Simulation summary

When Ca<sub>2</sub>HfO<sub>4</sub> (Pbca) is calculated with r²SCAN+rVV10, the calculated density is 5.61 g cm⁻³, the energy above the lowest-energy combination of other phases is 45 meV per atom and the cohesive energy E<sub>c</sub> is 6.76 eV per atom.

We ran r2SCAN on the (10-1) face of ordered Mg<sub>1.5</sub>Zn<sub>0.5</sub>Au<sub>3</sub> (P2<sub>1</sub>/m) and found that its work function is 4.49 eV.

We ran r2SCAN on the (100) face of Ba<sub>2</sub>TiO<sub>4</sub> (P2<sub>1</sub>/c) and found that its surface formation energy is 0.73 J m-2.

We ran r2SCAN on NaSc3S4 (P63/mmc, no. 194) and found that its net magnetization is 0.00 Bohr magnetons per atom.

When ordered Sc<sub>0.5</sub>In<sub>0.5</sub>N (Pmc2<sub>1</sub>) is calculated with HSE06, the net magnetization is 0.00 Bohr magnetons per atom.

When SbC<sub>2</sub>N<sub>2</sub>H<sub>5</sub>F<sub>6</sub> (P2<sub>1</sub>/c) is calculated with r²SCAN+rVV10, the calculated density is 2.87 g cm⁻³, the energy above the lowest-energy combination of other phases is 142 meV per atom and the cohesive energy E<sub>c</sub> is 4.08 eV per atom.

We ran r2SCAN on ScMn6Ge6 (P6/mmm) and found that its calculated density is 7.31 g cm⁻³, its energy above the lowest-energy combination of other phases is 1 meV per atom, its cohesive energy E<sub>c</sub> is 3.87 eV per atom and its DOS at E<sub>F</sub> is 0.23 per eV per atom.

When the (001) face of Lu<sub>7</sub>Ru<sub>2</sub>S<sub>2</sub> (Imm2) is calculated with r2SCAN, the surface formation energy is 0.99 J m-2.